First-principles data

Calculations on Bi2MgNa4 (R3m) with r²SCAN+rVV10 yield a net magnetic moment μ of 0.00 μ_B/atom.

Calculations on Ag2BaGeS4 (I-42m) with DFT (r2SCAN) yield a net magnetic moment μ of 0.00 μ_B/atom.